DFT results

| crystal | space group | system | method | result |
|---|---|---|---|---|
| ThYB₅ | Pnma | - | r2SCAN | B_0 140 GPa |
| TaTi₃S₆ | R3̄ | - | r2SCAN | shear modulus of elasticity 56 GPa; elastic modulus (E) 139 GPa |
| In₄MgP₄Te | P1 | - | r2SCAN+rVV10 | heat of formation -0.44 eV atom⁻¹ |
| CdBa₂Se₃ | Pnma | temperature: 300 | HSE06 | lattice part of the thermal conductivity parallel to c at 300 K (Boltzmann transport theory, HSE06 hybrid DFT) 0.71 W/(m·K) |
| Tl₂Sb₂O₉P₂ | P2₁/c | (0 1 0) facet | PBEsol | ionization potential (IP) 5.63 eV |
| MgCd2As2 | P42/nmc | temperature: 300 | r2SCAN+rVV10 | highest principal lattice thermal conductivity (LTC) at 300 K from an r2SCAN phonon BTE calculation 1.13 W/(m·K); average lattice thermal conductivity κ_L at 300 K without isotope scattering (Boltzmann transport equation, r2SCAN) 1.13 W/(m·K); 4-phonon to total scattering rate ratio for heat-carrying modes (phonon BTE, r2SCAN, 300 K) 15.5 %; phonon MFP at 50% of cumulative κ_L at 300 K from the Boltzmann transport equation with r2SCAN 36.9 nm; r2SCAN-BTE κ_l ∥ a at 300 K 1.13 W/(m·K); κ_L along b at 300 K (r2SCAN, phonon BTE) 1.13 W/(m·K) |
| In₄TlS₅Br | Pmn2₁ | - | r2SCAN+rVV10 | calculated smallest direct gap 1.83 eV |
| CrBe₁₉O₂₀ | P4₂/mmc | - | PBEsol+U, on the structure from r2SCAN+U, of the electrons alone, at long wavelengths | real part of the refractive index 1.849; linear birefringence 0.063 |
| ZrB₁₂ | Fm3̄m | (1 0 0) facet | r2SCAN | γ_surf 2.64 J/m² |
| In₄MgSe₇ | P2₁ | - | HSEsol | heat of formation -0.77 eV atom⁻¹ |
| Zn₃CdTe₄ | P4̄3m | - | HSEsol | calculated band-gap energy 1.96 eV |
| Zn₃Ag₆Cu₂Si₂ | Pmma | - | r2SCAN | E_compound − E_competing phases 70 meV/atom; D(E_F) 0.24 per eV per atom |